Compound  Space group  Theory  Fractional contribution of intermode tunnelling to κ_ph at T = 300 K from the phonon Boltzmann equation in r2SCAN [%]  Ratio of maximum to minimum directional lattice thermal conductivity at 300 K from the Boltzmann transport equation with the r2SCAN functional  Lattice thermal conductivity along the least conductive direction at 300 K (BTE, r2SCAN) [W/(m·K)]  Mean relative phonon linewidth at 300 K (BTE, r2SCAN) [%]  Isotropic average of the lattice thermal conductivity tensor at 300 K (Boltzmann transport, r2SCAN meta-GGA) [W/(m·K)]  r2SCAN orientationally averaged lattice thermal conductivity κ_lat for 20 nm grains at 300 K [W/(m·K)]
CaGeSr  Pnma, #62  Boltzmann equation in r2SCAN  7.63  1.11  1.71  1.54  1.83  1.02